First-principles data

At the r2SCAN+rVV10 level, polar orthorhombic (Pca21) ZrO2 with Se on 1.56% of the anion sites (stress-free, Zr32O63Se cell) shows a density of 6.063 g/cm3 and an effective phonon frequency of the polar modes of 300 cm^-1.
At the r2SCAN+rVV10 level, ZrO₂ in the polar orthorhombic Pca2_1 phase ((111) film, +3% epitaxial strain) shows a density of 5.838 g/cm3 and an effective phonon frequency of the polar modes of 267 cm^-1.
According to r2SCAN+rVV10, tetragonal P42/nmc ZrO₂ with Sm substituting 18.8% of the cation sites and charge-compensating vacancies on 4.69% of the O sites (zero stress, one Zr₂₆Sm₆O₆₁ special quasirandom structure (SQS)) (remark: the tetragonal cell is distorted, and is tetragonal only on average; nearer to cubic than to tetragonal) has a density of 6.370 g/cm3.
At the DFT (PBEsol) level, randomly located nitrogen interstitial defects (N_i) in Cu (Fm-3m) (concentration of 2.9 per 100 host sites) shows a density of 9.13 g/cm3 and a relative volume difference from the pristine crystal with the same number of sites (uncertain by 0.5 percentage points or more) of 2.8 %.
According to r2SCAN+rVV10, monoclinic P21/c Hf₀.₅Zr₀.₅O₂ with 6.25% cation-site Lu doping and 1.56% of O sites vacant for charge compensation (in-plane lattice fixed to the polar phase's (001) plane at +2% biaxial strain, most stable orientation of this phase, one Hf₁₅Zr₁₅Lu₂O₆₃ special quasirandom structure) has a density of 7.998 g/cm3 and an effective phonon frequency of the polar modes of 344 cm^-1.
According to r2SCAN+rVV10, polar orthorhombic (Pca21) ZrO2 with Mg on 3.12% of the cation sites and W on 3.12% of the cation sites (stress-free, one quasi-random Zr30MgWO64 cell) has a density of 6.103 g/cm3 and an effective phonon frequency of the polar modes of 301 cm^-1.
According to r2SCAN+rVV10, tetragonal P42/nmc HfO₂ with Sc substituting 12.5% of the cation sites and charge-compensating vacancies on 3.12% of the O sites (in-plane lattice fixed to the polar phase's (111) plane at +2% biaxial strain, most stable orientation of this phase, one Hf₂₈Sc₄O₆₂ special quasirandom structure) (remark: the tetragonal cell is distorted, and is tetragonal only on average) has a density of 9.616 g/cm3 and an effective phonon frequency of the polar modes of 268 cm^-1.
According to DFT (PBEsol), a-RuSi (melted and then quenched) (remark: a learned potential made the glass) has a density of 7.96 g/cm3 and a volume change from the Pm-3m crystal with as many atoms (uncertain by 0.5 points or more) of 8.9 %.
According to DFT (PBEsol), a-CaSi₂ (melted and then quenched) (remark: a learned potential made the glass) has a density of 2.47 g/cm3 and a volume change from the R-3m crystal with as many atoms (uncertain by 0.5 points or more) of 1.1 %.
According to r2SCAN+rVV10, wurtzite AlN containing 16.7 at.% lutetium relative to total cations ((0001) film, in-plane biaxial strain -1%, a single quasi-random Al₄₀Lu₈N₄₈ configuration) has a density of 4.908 g/cm3, an effective polar phonon frequency (⊥ c) of 638 cm^-1 and an effective frequency of polar phonons polarised along c of 561 cm^-1.
At the r2SCAN+rVV10 level, monoclinic (P21/c) ZrO2 with La on 12.5% of the cation sites, Ce on 6.25% of the cation sites and compensating vacancies on 3.12% of the O sites (stress-free, one quasi-random Zr26La4Ce2O62 cell) shows a density of 5.921 g/cm3 and an effective phonon frequency of the polar modes of 310 cm^-1.
At the r2SCAN+rVV10 level, Pca2₁ HfO₂ with 12.5% Gd on cation sites, compensated by vacancies on 3.12% of O sites ((111) film, in-plane biaxial strain -2%, a single quasi-random Hf₂₈Gd₄O₆₂ configuration) shows a density of 10.272 g/cm3 and an effective phonon frequency of the polar modes of 303 cm^-1.
According to r2SCAN+rVV10, monoclinic (P21/c) Hf0.5Zr0.5O2 with Sr on 6.25% of the cation sites and compensating vacancies on 3.12% of the O sites (clamped to the polar phase's (001) plane at 0% biaxial strain, in its own lowest orientation, one quasi-random Hf15Zr15Sr2O62 cell) has a density of 7.773 g/cm3 and an effective phonon frequency of the polar modes of 337 cm^-1.
At the r2SCAN+rVV10 level, tetragonal P42/nmc HfO₂ with Be substituting 3.12% of the cation sites and charge-compensating vacancies on 1.56% of the O sites (zero stress, one Hf₃₁BeO₆₃ special quasirandom structure (SQS)) (remark: the tetragonal cell is distorted, and is tetragonal only on average) shows a density of 10.302 g/cm3.
According to r2SCAN+rVV10, wurtzite GaN containing 41.7 at.% gadolinium relative to total cations (zero stress, one Ga₂₈Gd₂₀N₄₈ special quasirandom structure (SQS)) has a density of 7.107 g/cm3, an effective polar phonon frequency (⊥ c) of 447 cm^-1 and an effective frequency of polar phonons polarised along c of 394 cm^-1.
According to r2SCAN+rVV10, monoclinic (P21/c) Hf0.5Zr0.5O2 with In on 12.5% of the cation sites and Nb on 12.5% of the cation sites (stress-free, one quasi-random Hf12Zr12In4Nb4O64 cell) has a density of 7.664 g/cm3 and an effective phonon frequency of the polar modes of 336 cm^-1.
At the r2SCAN+rVV10 level, tetragonal P42/nmc HfO₂ with Mg substituting 6.25% of the cation sites and charge-compensating vacancies on 3.12% of the O sites (in-plane lattice fixed to the polar phase's (111) plane at 0% biaxial strain, most stable orientation of this phase, one Hf₃₀Mg₂O₆₂ special quasirandom structure) (remark: the tetragonal cell is distorted, and is tetragonal only on average) shows a density of 10.142 g/cm3 and an effective phonon frequency of the polar modes of 221 cm^-1.
According to DFT (PBEsol), Ge randomly substituted for Si in NiSi (nickel silicide) (Pnma) (defect-to-lattice-site ratio 6.2:100, corresponding to 12% of the silicon positions) has a density of 6.39 g/cm3 and a relative volume difference from the pristine crystal with the same number of sites (uncertain by 0.5 percentage points or more) of 1.4 %.
At the r2SCAN+rVV10 level, Sc/F co-substituted tetragonal HfO₂ of space group P42/nmc, with Sc on 6.25% of cation sites and F on 3.12% of anion sites (zero stress, one Hf₃₀Sc₂O₆₂F₂ special quasirandom structure (SQS)) shows a density of 10.156 g/cm3 and an effective phonon frequency of the polar modes of 156 cm^-1.
According to r2SCAN+rVV10, monoclinic P21/c Hf₀.₅Zr₀.₅O₂ with 3.12% cation-site Ca doping and 1.56% of O sites vacant for charge compensation (in-plane lattice fixed to the polar phase's (111) plane at +1% biaxial strain, most stable orientation of this phase, one Zr₁₆Hf₁₅CaO₆₃ special quasirandom structure) has a density of 8.082 g/cm3 and an effective phonon frequency of the polar modes of 340 cm^-1.
At the r2SCAN+rVV10 level, Mg-Hf co-doped wurtzite AlN with 16.7% Mg and 16.7% Hf on the cation sites ((0001) film, in-plane biaxial strain -2%, a single quasi-random Al₃₂Mg₈Hf₈N₄₈ configuration) shows a density of 4.891 g/cm3, an effective polar phonon frequency (⊥ c) of 628 cm^-1 and an effective frequency of polar phonons polarised along c of 540 cm^-1.
At the DFT (PBEsol) level, Ti randomly substituted for Si in TiSi₂ (titanium silicide) (Cmcm) (defect-to-lattice-site ratio 12.1:100, corresponding to 18% of the silicon positions) (remark: a cell changed shape, which a film might not allow) shows a density of 4.28 g/cm3 and a relative volume difference from the pristine crystal with the same number of sites (uncertain by 0.5 percentage points or more) of 3.3 %.
According to DFT (PBEsol), randomly placed Ta vacancies in TaSi2 (P6222) (5.8 per 100 lattice sites, or 17% of the Ta sites) has a density of 8.10 g/cm3 and a relative volume difference from the pristine crystal with the same number of sites (uncertain by 0.5 percentage points or more) of -2.0 %.
At the r2SCAN+rVV10 level, tetragonal P42/nmc Hf₀.₅Zr₀.₅O₂ with La substituting 6.25% of the cation sites and charge-compensating vacancies on 1.56% of the O sites (in-plane lattice fixed to the polar phase's (001) plane at -2% biaxial strain, most stable orientation of this phase, one Hf₁₅Zr₁₅La₂O₆₃ special quasirandom structure) shows a density of 8.352 g/cm3 and an effective phonon frequency of the polar modes of 203 cm^-1.